Calculated properties

At the SevenNet-0+D3(BJ) (machine-learned potential) level, monoclinic Zn2Al3InSi2N8 [#5] shows a formation energy of -1.00 eV per atom.
According to vdW-DF3-opt2, Ta [Im-3m] has a Poisson's ratio (Hill average) of 0.362, a longitudinal speed of sound in a polycrystal of 4.090 km/s, a transverse speed of sound in a polycrystal of 1.904 km/s and an elastic Debye temperature of 243.9 K. In experiments on it, the Poisson's ratio is 0.342 (bcc, 298 K), the longitudinal speed of sound is 4.16 km/s (300 K, Hill average of single-crystal elastic constants), the transverse speed of sound is 2036 m/s (293 K) and the Debye temperature is 247 K.
At the BEEF-vdW level, trigonal RuNi3Cu2 [#156] (remark: doubtful: it includes the strain energy of another functional's geometry) shows a formation energy of 0.13 eV per atom.
At the DFT-HSE06 level, the neutral point defect Se_S (site 1 of 4) in trigonal MgZn5S4Se2 [#156] (supercell size: 36 atoms, reference: pure elements) (remark: doubtful: it includes the strain energy of another functional's geometry) shows a formation energy of 0.18 eV.
According to MACE-MPA-0 (machine-learned potential), SrMgH4 [Cmc21] has a formation energy of -0.46 eV per atom.
According to DFT-r2SCAN, the neutral point defect Va_In in tetragonal Pd8In2Bi [#123] (supercell size: 33 atoms, reference: pure elements) has a formation energy of 3.60 eV.
According to vdW-DF2, WMn2Si [Fm-3m] has a mean Fermi velocity of 2.172 10⁵ m/s.
According to rev-vdW-DF2, the point defect Fe_Co in orthorhombic CoPtGeSi [#26] (sublattice concentration 1/8) has a density of states within about 0.4 eV of the Fermi level of 0.320 states/eV per atom.
According to r2SCAN+SOC, rhombohedral MgScPd4Sn2 [#166] has a density of states within about 0.2 eV of the Fermi level of 0.413 states/eV per atom.
According to DFT-r2SCAN, hexagonal BaPtZn [#187] has a formation energy of -0.73 eV per atom.
According to DFT-HSE06, the (110) surface of post-perovskite MgGeO3 [Cmcm] (10.8 Å film) has a surface energy of 1.58 J/m².
According to DFT-r2SCAN, a neutral N vacancy (site 2 of 6) in YScAlN3 [P3m1] (48-atom cell) has a mean outward shift of the defect site's first shell of neighbours of 0.101 Å and a largest shift of a host atom of 0.103 Å.
At the DFT-PBEsol level, the point defect Ag_Au (next to 8 Au and 6 Mg) in monoclinic Mg2Au4Sn [#12] (sublattice concentration 1/24) shows a lattice constant a of 8.208 Å, a lattice constant b of 4.599 Å, a lattice constant c of 14.31 Å, a mean distance from the doped site to its 14 nearest neighbours of 3.010 Å and a change in volume per atom of -0.156 %.
At the DFT-r2SCAN level, the point defect Sc_Hf (site 2 of 2) in trigonal Hf3Ta2NbC6 [#164] (sublattice concentration 1/9) (remark: doubtful) shows a substitution energy of 0.16 eV.
According to r2SCAN+D3(BJ), Rh substituting for Se (site 2 of 2) in γ-InSe [R3m] (1 in 14) has a calculated widest gap near the Fermi level of 0.923 eV and a calculated gap between filled and empty levels of 0.000 eV. As measured, undoped InSe (rhombohedral, R3m) has a band gap of 1.32 eV (indirect).
At the PET-OMat-S (machine-learned potential) level, monoclinic SnGe5Si5C [#8] shows a longitudinal speed of sound in a polycrystal of 5.629 km/s, a transverse speed of sound in a polycrystal of 3.287 km/s and an elastic Debye temperature of 393.0 K.